Calculated properties

1. zirconium at the coincidence-site-lattice interface between copper (111) and tantalum-terminated rock-salt TaN(111), one solute per 0.72 nm² of interface, lattice-matched at 13:9 surface cells with a 13.9° twist, mismatch strain of -2.3% and -2.3% taken up by TaN: r2SCAN meta-GGA (remark: this method missed its lab check; an idealized interface, with no sites tried inside the TaN; the partner has distorted; the conductor would break within itself first) Rice-Wang change in the work of separation per solute atom (negative if embrittling) (solute on the TaN fracture surface) -0.29 eV, change in the work of separation per area (solute on the TaN fracture surface) -0.06 J/m²
2. Sb at the fcc Cu Σ13 (320)[001] symmetric tilt boundary, areal solute density 1/0.69 nm⁻²: RPBE (remark: only its sign in r2SCAN was checked against measurements) Rice-Wang change in the work of separation per solute atom (negative if embrittling) (solute left where the cleavage finds it) -0.82 eV
3. Co substituting for Al at the coincidence interface of Al-terminated θ-CuAl2(001) with Ti(0001), one impurity atom per 1.08 nm², near-coincidence match of 3:15 surface cells, in-plane rotation 15°, misfit accommodated by straining the titanium 0.1% and -3.6%: RPBE (remark: the same calculation in r2SCAN missed its lab check; an idealized interface, with no sites tried inside the Ti; the partner has distorted; may depend strongly on the coverage; the interface was relaxed in a higher electronic state; the conductor would break within itself first; the fracture surfaces are metastable) Rice-Wang change in the work of separation per solute atom (negative if embrittling) (solute on the CuAl2 fracture surface) 0.61 eV
4. B_Si at the coincidence-site interface between C54 TiSi2(001) and wz-AlN(000-1) terminated by N, interfacial area of 0.79 nm² per solute, 4:9 surface-cell matching, rotated 0.1°, strains of 2.5% and 1.9% applied to AlN, a the shortest and c the longest lattice axis: DFT (PBEsol) (remark: the same calculation in r2SCAN missed its lab check; an idealized interface, with no sites tried inside the AlN; a lower, rearranged form isn't counted; the conductor would break within itself first; the fracture surfaces are metastable) Rice-Wang change in the work of separation per solute atom (negative if embrittling) (solute on the TiSi2 fracture surface) -0.48 eV
5. H solute at the Σ5(210)[001] STGB in fcc Ag, areal solute density 1/0.75 nm⁻²: DFT (PBEsol) (remark: only its sign in r2SCAN was checked against measurements) Rice-Wang change in the work of separation per solute atom (negative if embrittling) (solute at its most stable site on either fracture surface) -0.38 eV
6. B20-structured CoSi(001) / TiN(111) (N-terminated) coincidence interface containing interstitial B, one solute per 1.15 nm² of interface, lattice-matched at 6:15 surface cells with a 0° twist, mismatch strain of 1.5% and -2.4% taken up by TiN: r2SCAN meta-GGA (remark: this method missed its lab check; an idealized interface, with no sites tried inside the TiN; r2SCAN probably overstates its magnetism; may not be fully relaxed; the host has moments that may be an artifact; the interface was relaxed in a higher electronic state) Rice-Wang change in the work of separation per solute atom (negative if embrittling) (solute on the CoSi fracture surface) 1.63 eV, change in the work of separation per area (solute on the CoSi fracture surface) 0.23 J/m²
7. C on the Si site at the coincidence interface between tetragonal MoSi2(110) and N-terminated TiN(111), one solute per 0.71 nm² of interface, lattice-matched at 4:9 surface cells with a 0.1° twist, mismatch strain of 0.9% and 0.6% taken up by TiN: DFT (PBEsol) (remark: the same calculation in r2SCAN missed its lab check; an idealized interface, with no sites tried inside the TiN; the fracture surfaces are metastable) Rice-Wang change in the work of separation per solute atom (negative if embrittling) (solute on the MoSi2 fracture surface) -0.84 eV
8. interfacial Bi in Mo(110)/bcc Ta(110) matched in a coincidence cell, one impurity atom per 0.63 nm², near-coincidence match of 9:8 surface cells, in-plane rotation 19.5°, misfit accommodated by straining the tantalum 1.1% and 1.1%: RPBE (remark: the same calculation in r2SCAN missed its lab check; an idealized interface, with no sites tried inside the Ta; an atom of the conductor has entered the other material) Rice-Wang change in the work of separation per solute atom (negative if embrittling) (solute on the Mo fracture surface) -4.81 eV